InGaZnO₄ (amorphous, low density, 4.75 g/cm³), O atom (of a hydroxyl; neighbours Zn at 2.03 Å (which has 4 O), Zn at 2.09 Å (4 O), In at 2.15 Å (5 O); H at 0.980 Å; 0.98 Å from the defect) at interstitial H (charge +1; as a hydroxyl; nearest metals Zn at 2.4 Å, In at 2.5 Å, Zn at 2.8 Å, Zn at 2.9 Å and Ga at 3.2 Å) by HSE06 ΔSCF on r2SCAN geometries (remark: a learned potential made the glass; includes a lasting rearrangement of the glass; without the cell's charged background, about 0.2 eV higher per unit of positive charge) -> O 1s BE shift vs. mean O BE of the defect-free film 1.39 eV